{"compound": "alpha-cristobalite SiO2", "space_group": "P41212", "method": "r²SCAN", "relative energy vs. the P6222 polymorph [meV atom⁻¹]": -2.04}